First-principles data

rhombohedral cesium germanium bromide (R3m, #160) by r2SCAN+rVV10 → pressure coefficient of the mean refractive index 228.02 10⁻³ per GPa, max. stress optical coefficient (SOC) 150.23 per TPa, largest longitudinal-mode acousto-optic figure of merit 1441.7 10⁻¹⁵ s³/kg
cesium hafnium iodide (Cs2HfI6) (Fm-3m, #225) by r2SCAN+rVV10 → pressure coefficient of the mean refractive index 85.91 10⁻³ per GPa, max. stress optical coefficient (SOC) 39.51 per TPa, largest longitudinal-mode acousto-optic figure of merit 207.81 10⁻¹⁵ s³/kg, Brillouin figure (n⁷p²/ρv)_max 892 10⁻⁹ m² s/kg
Ir2HgS4 (Fd-3m, #227) by r2SCAN → pressure coefficient of the mean refractive index -11.49 10⁻³ per GPa, max. stress optical coefficient (SOC) 49.22 per TPa, largest longitudinal-mode acousto-optic figure of merit 75.28 10⁻¹⁵ s³/kg, Brillouin figure (n⁷p²/ρv)_max 16.9 10⁻⁹ m² s/kg
RbTl2BSe3 (P21) by r2SCAN+rVV10 → pressure coefficient of the mean refractive index 96.44 10⁻³ per GPa, max. stress optical coefficient (SOC) 60.2 per TPa, largest longitudinal-mode acousto-optic figure of merit 414.1 10⁻¹⁵ s³/kg, Brillouin figure (n⁷p²/ρv)_max 4393.8 10⁻⁹ m² s/kg
ZrAg2Br6 (P-31m, #162) by r2SCAN+rVV10 → pressure coefficient of the mean refractive index 29.51 10⁻³ per GPa, max. stress optical coefficient (SOC) 67.98 per TPa, largest longitudinal-mode acousto-optic figure of merit 72.02 10⁻¹⁵ s³/kg, Brillouin figure (n⁷p²/ρv)_max 1645 10⁻⁹ m² s/kg
demicheleite-(Cl) (bismuth sulfochloride) (Pnma, #62) by r2SCAN+rVV10 → pressure coefficient of the mean refractive index 75.67 10⁻³ per GPa, max. stress optical coefficient (SOC) 103.68 per TPa, largest longitudinal-mode acousto-optic figure of merit 539.9 10⁻¹⁵ s³/kg, Brillouin figure (n⁷p²/ρv)_max 5546 10⁻⁹ m² s/kg
TlRbBr2 (Fm-3m, #225) by r2SCAN+rVV10 → pressure coefficient of the mean refractive index 30.93 10⁻³ per GPa, max. stress optical coefficient (SOC) 38.25 per TPa, largest longitudinal-mode acousto-optic figure of merit 63.5 10⁻¹⁵ s³/kg, Brillouin figure (n⁷p²/ρv)_max 374.9 10⁻⁹ m² s/kg
MgSrPF (P4/nmm, #129) by r2SCAN → pressure coefficient of the mean refractive index 1.60 10⁻³ per GPa, max. stress optical coefficient (SOC) 10 per TPa, largest longitudinal-mode acousto-optic figure of merit 2.13 10⁻¹⁵ s³/kg
Tl2RbBO3 (P2_13, #198) by r2SCAN+rVV10 → pressure coefficient of the mean refractive index 32.61 10⁻³ per GPa, max. stress optical coefficient (SOC) 36.19 per TPa, largest longitudinal-mode acousto-optic figure of merit 58.6 10⁻¹⁵ s³/kg, Brillouin figure (n⁷p²/ρv)_max 758.2 10⁻⁹ m² s/kg
Cs2Sn2BrCl5 (P21/c) by r2SCAN+rVV10 → pressure coefficient of the mean refractive index 93.36 10⁻³ per GPa, max. stress optical coefficient (SOC) 150.3 per TPa, largest longitudinal-mode acousto-optic figure of merit 758.72 10⁻¹⁵ s³/kg, Brillouin figure (n⁷p²/ρv)_max 2849.6 10⁻⁹ m² s/kg
PdK2Br3F (Amm2, #38) by r2SCAN → pressure coefficient of the mean refractive index 64.54 10⁻³ per GPa, max. stress optical coefficient (SOC) 75.01 per TPa, largest longitudinal-mode acousto-optic figure of merit 268.4 10⁻¹⁵ s³/kg
Ba2AsBr (R-3m) by r2SCAN+rVV10 → pressure coefficient of the mean refractive index 36.07 10⁻³ per GPa, max. stress optical coefficient (SOC) 14.68 per TPa, largest longitudinal-mode acousto-optic figure of merit 81.4 10⁻¹⁵ s³/kg, Brillouin figure (n⁷p²/ρv)_max 1079.7 10⁻⁹ m² s/kg
cubic cesium hexabromostannate by r2SCAN+rVV10 → pressure coefficient of the mean refractive index 60.24 10⁻³ per GPa, max. stress optical coefficient (SOC) 27.2 per TPa, largest longitudinal-mode acousto-optic figure of merit 89.76 10⁻¹⁵ s³/kg, Brillouin figure (n⁷p²/ρv)_max 562.7 10⁻⁹ m² s/kg
BiFrF6 (R-3, #148) by r2SCAN → pressure coefficient of the mean refractive index 38.43 10⁻³ per GPa, max. stress optical coefficient (SOC) 16.45 per TPa, largest longitudinal-mode acousto-optic figure of merit 42 10⁻¹⁵ s³/kg
ordered Na2W0.5Mo1.5O7 (P2_1, #4) by r2SCAN+rVV10 → pressure coefficient of the mean refractive index 15.31 10⁻³ per GPa, max. stress optical coefficient (SOC) 39.3 per TPa, largest longitudinal-mode acousto-optic figure of merit 76.42 10⁻¹⁵ s³/kg, Brillouin figure (n⁷p²/ρv)_max 1067.3 10⁻⁹ m² s/kg
Sr3SbI3 (Pm-3m, #221) by r2SCAN+rVV10 → pressure coefficient of the mean refractive index 28.57 10⁻³ per GPa, max. stress optical coefficient (SOC) 29.61 per TPa, largest longitudinal-mode acousto-optic figure of merit 33.68 10⁻¹⁵ s³/kg, Brillouin figure (n⁷p²/ρv)_max 809 10⁻⁹ m² s/kg
ZnLiNaBr4 (I-4, #82) by r2SCAN+rVV10 → pressure coefficient of the mean refractive index 55.46 10⁻³ per GPa, largest longitudinal-mode acousto-optic figure of merit 73.73 10⁻¹⁵ s³/kg, Brillouin figure (n⁷p²/ρv)_max 457.8 10⁻⁹ m² s/kg
Ga2SnBr4 (C2/m) by r2SCAN+rVV10 → pressure coefficient of the mean refractive index 98.10 10⁻³ per GPa, max. stress optical coefficient (SOC) 69.24 per TPa, largest longitudinal-mode acousto-optic figure of merit 453.4 10⁻¹⁵ s³/kg, Brillouin figure (n⁷p²/ρv)_max 7681.7 10⁻⁹ m² s/kg
VLiRb2O4 (Cmc2_1, #36) by r2SCAN+rVV10 → pressure coefficient of the mean refractive index 11.18 10⁻³ per GPa, largest longitudinal-mode acousto-optic figure of merit 5.04 10⁻¹⁵ s³/kg, Brillouin figure (n⁷p²/ρv)_max 123 10⁻⁹ m² s/kg
RbBr2Cl (Pnma, #62) by r2SCAN+rVV10 → pressure coefficient of the mean refractive index 57.44 10⁻³ per GPa, max. stress optical coefficient (SOC) 84.8 per TPa, largest longitudinal-mode acousto-optic figure of merit 158.7 10⁻¹⁵ s³/kg, Brillouin figure (n⁷p²/ρv)_max 2009.4 10⁻⁹ m² s/kg
TlRbI6 (Pmn2_1, #31) by r2SCAN+rVV10 → pressure coefficient of the mean refractive index 114.51 10⁻³ per GPa, max. stress optical coefficient (SOC) 105.53 per TPa, largest longitudinal-mode acousto-optic figure of merit 691.24 10⁻¹⁵ s³/kg, Brillouin figure (n⁷p²/ρv)_max 6261 10⁻⁹ m² s/kg
Al2CaTe4 (I-4, #82) by r2SCAN → pressure coefficient of the mean refractive index 101.05 10⁻³ per GPa, largest longitudinal-mode acousto-optic figure of merit 372.46 10⁻¹⁵ s³/kg, Brillouin figure (n⁷p²/ρv)_max 3386.7 10⁻⁹ m² s/kg
LiN3 (C2/m) by r2SCAN+rVV10 → pressure coefficient of the mean refractive index 13.54 10⁻³ per GPa, largest longitudinal-mode acousto-optic figure of merit 14.05 10⁻¹⁵ s³/kg, Brillouin figure (n⁷p²/ρv)_max 1659.6 10⁻⁹ m² s/kg
TiCs2OF4 (P4mm, #99) by r2SCAN+rVV10 → pressure coefficient of the mean refractive index 20.57 10⁻³ per GPa, max. stress optical coefficient (SOC) 25.5 per TPa, largest longitudinal-mode acousto-optic figure of merit 48.57 10⁻¹⁵ s³/kg, Brillouin figure (n⁷p²/ρv)_max 286 10⁻⁹ m² s/kg
Cs2MgH4 (I4/mmm) by r2SCAN+rVV10 → pressure coefficient of the mean refractive index 27.50 10⁻³ per GPa, max. stress optical coefficient (SOC) 8.08 per TPa, largest longitudinal-mode acousto-optic figure of merit 19.2 10⁻¹⁵ s³/kg, Brillouin figure (n⁷p²/ρv)_max 224.8 10⁻⁹ m² s/kg
SrBaNH (R3m, #160) by r2SCAN+rVV10 → pressure coefficient of the mean refractive index 23.76 10⁻³ per GPa, max. stress optical coefficient (SOC) 41.79 per TPa, largest longitudinal-mode acousto-optic figure of merit 40.2 10⁻¹⁵ s³/kg, Brillouin figure (n⁷p²/ρv)_max 2253 10⁻⁹ m² s/kg
SrBa5C12O12N12 (R-3, #148) by r2SCAN+rVV10 → pressure coefficient of the mean refractive index 13.16 10⁻³ per GPa, largest longitudinal-mode acousto-optic figure of merit 9.82 10⁻¹⁵ s³/kg, Brillouin figure (n⁷p²/ρv)_max 297.3 10⁻⁹ m² s/kg
potassium trichloride (KCl3) (P-3c1, #165) by r2SCAN+rVV10 → pressure coefficient of the mean refractive index 55.51 10⁻³ per GPa, max. stress optical coefficient (SOC) 32.6 per TPa, largest longitudinal-mode acousto-optic figure of merit 66.28 10⁻¹⁵ s³/kg, Brillouin figure (n⁷p²/ρv)_max 764.3 10⁻⁹ m² s/kg
ScICl4 (C2/c, #15) by r2SCAN+rVV10 → pressure coefficient of the mean refractive index 72.20 10⁻³ per GPa, largest longitudinal-mode acousto-optic figure of merit 97.01 10⁻¹⁵ s³/kg, Brillouin figure (n⁷p²/ρv)_max 1843.2 10⁻⁹ m² s/kg
AuCsS (Cmcm, #63) by r2SCAN+rVV10 → pressure coefficient of the mean refractive index 50.41 10⁻³ per GPa, max. stress optical coefficient (SOC) 35.1 per TPa, largest longitudinal-mode acousto-optic figure of merit 137.93 10⁻¹⁵ s³/kg, Brillouin figure (n⁷p²/ρv)_max 1228.8 10⁻⁹ m² s/kg
Lu4Nb3O16As (C2, #5) by r2SCAN → pressure coefficient of the mean refractive index 2.93 10⁻³ per GPa, max. stress optical coefficient (SOC) 20.67 per TPa, largest longitudinal-mode acousto-optic figure of merit 1.84 10⁻¹⁵ s³/kg, Brillouin figure (n⁷p²/ρv)_max 84.9 10⁻⁹ m² s/kg
beta-lead orthovanadate by r2SCAN+rVV10 → pressure coefficient of the mean refractive index 19.49 10⁻³ per GPa, max. stress optical coefficient (SOC) 26.4 per TPa, largest longitudinal-mode acousto-optic figure of merit 45.67 10⁻¹⁵ s³/kg, Brillouin figure (n⁷p²/ρv)_max 762.1 10⁻⁹ m² s/kg